Cu$_{2}$WS$_{4}$ (copper tungsten sulfide), freestanding sheet by hybrid DFT (HSE06) => theoretical min. direct gap 2.966 eV